Simulation summary

In5As4P (space group No. 44) / HSE06 / calculated band gap 0.5 eV
CsSbI6 (space group No. 166) / r2SCAN / calculated band gap 0.0 eV
RaInO6I (space group P312) / r2SCAN / calculated band gap 2.8 eV
cinnabar (mercuric sulfide) (space group No. 154), (0001) in-plane biaxial strain of +2% / HSE06+D3(BJ) / calculated band gap 2.2 eV; vs measured: unstrained HgS (cinnabar (alpha), P3121): band gap = 2.1 eV (direct)
WCu2Al (space group No. 123) / r2SCAN / calculated band gap 0.0 eV
ZrTa2Mo (space group P4/mmm) / r2SCAN / calculated band gap 0.0 eV
Cs2Rb2Mg3CdP4 (space group No. 42) / HSE06 / calculated band gap 1.9 eV
Ta3ZrW2 (space group P4/mmm), +2% uniaxial strain along [001] / HSE06 / calculated band gap 0.0 eV
Zn4S3Se (space group Cm) / r2SCAN+D3(BJ) / calculated band gap 2.4 eV
Ba2Sc2Ag2SeS5 (space group No. 8) / HSE06 / calculated band gap 1.5 eV
CoNiAgIr (space group Pmm2), +1% uniaxial strain along [010], other dimensions held / HSE06 / calculated band gap 0.0 eV
Ru2Ni (space group No. 164), (0001) in-plane biaxial strain of +1.6% / r2SCAN / calculated band gap 0.0 eV
CsRbMg2Bi2 (space group No. 99) / DD-RSH-CAM / calculated band gap 1.0 eV
Rb2CaMgAs2 (space group No. 115), with the lattice vectors of Rb2CaMgSb2 / LDA / calculated band gap 0.7 eV
Y2CrN (space group No. 166) / LDA / calculated band gap 0.0 eV
ZrGeSb (space group P4/nmm), +1% uniaxial strain along [001] / HISS / calculated band gap 0.0 eV